Calculated properties

BaPb (Cmcm), axes c < a < b; r2SCAN + Boltzmann transport with electron-phonon scattering (remark: this method missed its lab check on Hall coefficients for a constant mean free path; so anisotropic that a polycrystal's value can lie far from the mean); ordinary Hall coefficient for B ∥ a and ω_cτ ≪ 1 at 295 K (R_H < 0 for electrons): -41.4 ×10⁻¹⁰ m³/C; low-field Hall coefficient R_0 for H ∥ b at T = 295 K: -6.54 ×10⁻¹⁰ m³/C; 295 K low-field ordinary Hall coefficient (B along c, electrons negative, holes positive): -37.7 ×10⁻¹⁰ m³/C; orientation-averaged normal Hall coefficient at 295 K (low field, negative for n-type conduction): -28.6 ×10⁻¹⁰ m³/C; Hall mobility μ_H limited by electron-phonon scattering (T = 295 K, from orientationally averaged quantities): 58 cm²/Vs
amorphous Ga-Zn oxide (Ga:Zn = 1:1), Ga atom (bonded to 4 O; 3.28 Å from the defect) at an O vacancy (charge 0; the missing O was bonded to 2 Ga and 1 Zn; nearest metals Ga at 1.4 Å, Zn at 1.8 Å, Ga at 2.1 Å, Ga at 3.3 Å and Zn at 3.3 Å); LAK on r2SCAN geometries (remark: such values missed their lab check; a learned potential made the glass); ⁷¹Ga C_Q: -16.2 MHz
gas-phase reaction ZnH(iBu) → Zn + isobutane; r2SCAN-D4//PBE0-D3(BJ) (remark: not checked against measurements); 298 K reaction enthalpy: -24.4 kJ/mol
*CH3CHCH2 → *CH3CHCH + *H over W(110); rev-vdW-DF2 (remark: not checked against measurements); surface reaction energy ΔE, each adsorbate in its own cell: -0.68 eV
amorphous In-Ga-Zn oxide (In:Ga:Zn = 1:4:1), In atom (bonded to 6 O at 2.01 to 2.39 Å), defect-free, quenched sample 1; r²SCAN (remark: such values missed their lab check, which had only other elements; a learned potential made the glass); ¹¹⁵In quadrupolar coupling constant C_Q: -326 MHz; asymmetry parameter η of the electric field gradient tensor: 0.74
*SiF2(CH3)2 → *SiF(CH3)2 + *F over Ru(0001); RPBE//rev-vdW-DF2 (remark: DFT didn't follow the whole path; the reactant is unbound in this method, so this means little); energy barrier for the surface reaction from the adsorbed initial state: 1.25 eV
polar orthorhombic (Pca21) HfO2 with Sc on 3.12% of the cation sites and Ta on 3.12% of the cation sites, stress-free, one quasi-random Hf30ScTaO64 cell; GGA-PBEsol (remark: not checked against measurements); Hill bulk modulus, B_H: 219 GPa; Hill average of the shear modulus, μ_H: 113 GPa
Ga1 In1 O4 Zn1 (P2/m), defect pair of an In vacancy and Si replacing Ga (V_In–Si_Ga), Ga and Zn ordered in rows, charge -2, C1 symmetry, local vibrational mode: the 3rd highest of 4; HSE06 at r2SCAN's lattice (remark: its lab check passed, but had no case like this); mode frequency (harmonic): 830 cm-1
gas-phase reaction NiI2 + NH3 → NiI(NH2) + HI; PBE0-D3(BJ) (remark: not checked against measurements); 298 K reaction enthalpy: 106.5 kJ/mol; reaction entropy at 298 K and 1 bar: 18 J/(mol K)
the gas-phase reaction Ru(dmpd)2 → Ru(dmpd) + dmpd, dmpd: 2,4-dimethylpentadienyl; r2SCAN+rVV10//PBE0-D3(BJ) (remark: not checked against measurements); ΔH_r(T = 298 K): 441.9 kJ/mol
double sulfur vacancy on adjacent sites of one atomic plane in suspended monolayer 2H-WS2; HSE06 (remark: such values missed their lab check); E(0/-) - E_VBM: 1.87 eV; E_CBM - E(0/-): 0.49 eV; absolute (0/-1) transition level (vacuum level = 0): -4.24 eV
beta-Ga2O3 (C2/m), F on O's site next to Li on Ga's site, in its lowest form at each charge; DD-r2SCAN (remark: not checked against measurements); relaxation volume for q = -1, E_F at the VBM: 0.3 Å3; relaxation volume in charge state -1 with the Fermi level at the conduction band minimum: -6.9 Å3; strain derivative of the defect formation energy, dE_f/dε, for biaxial tension in the (001) plane, q = -1, E_F at the VBM: -11 meV/%; slope of defect formation energy vs. tensile strain, uniaxial stress along [100], charge -1, Fermi level at the valence band edge: -1 meV/%
clean molybdenum (110) surface, reaction [C4H10N]* + MoO2Cl2 → Cl* + [C4H10N]MoO2Cl* at a full inhibitor layer of butylamine (bound by BuNH2 → C4H10N* + ½ H2; 5.9 per nm²), 1.54 nm² cell, gas at 10 Pa; transition-state theory on optB88-vdW//r2SCAN+rVV10 (remark: not checked against measurements; from a constrained structure, not a true saddle; the adsorbed precursor is ionized, so this holds only at about one per cell; the top may be a constrained point on the way into the layer; with estimated vibrations); log10[k(400 °C)/s⁻¹] for the adsorbed precursor state reacting: -8.4
cubic Sc2O3, scandium–oxygen divacancy (V_Sc–V_O), in its lowest form at each charge; DD-r2SCAN (remark: its two charges lie on unlike sites or axes; not checked against measurements); E(-/2-) - E_VBM: 5.14 eV; pressure derivative of the (-1/-2) level position above the valence-band maximum: 9 meV/GPa; linear pressure coefficient of E_CBM − ε(-1/-2): 0 meV/GPa
HfZrO4 (P21), Ta on Zr's site, an ordered alloy; DD-RSH-CAM (remark: this method missed its lab check on levels); zero-phonon transition energy for hole capture by the q = 0 defect: 5.27 eV; E_rel (h⁺ capture at q = 0): 1.00 eV; average vibrational quantum for hole capture by a center of charge 0: 79 meV; Huang–Rhys factor (lower bound) for hole capture in the 0 charge state: 12.6; classical energy barrier for hole capture by multiphonon emission at charge 0: 4.57 eV; photoluminescence peak energy for radiative recombination of a valence-band hole with the defect in charge state 0: 4.27 eV
180° ferroelectric domain wall lying in the (10-10) plane of wurtzite InN, the zigzag inversion boundary IDB*, at -4% biaxial strain across the polar axis; r2SCAN+rVV10 (remark: this method missed its lab check; one structure has almost no gap); lattice expansion perpendicular to the wall plane: 6 pm